| Formula | Symmetry | Case | Theory | Remark | Result | observed |
|---|---|---|---|---|---|---|
| YPS4 | I41/acd | interstitial Y, in the growth that favours it most | r2SCAN with HSE06 band edges | further charges may be stable | E_form (E_F at midgap) 2.90 eV | - |
| wurtzite GaN | P63mc | O on N's site | DD-RSH-CAM | further charges may be stable | (0/+1) level relative to the valence band maximum 3.60 eV; (0/+1) level's depth below the conduction band minimum 0.03 eV | GaN (P63mc): defect level below the conduction band = 30 meV (for O, donor), defect level below the conduction band = 32.6 meV, or 0.0326 eV (for O, shallow donor, tentative O assignment, optical measurements) |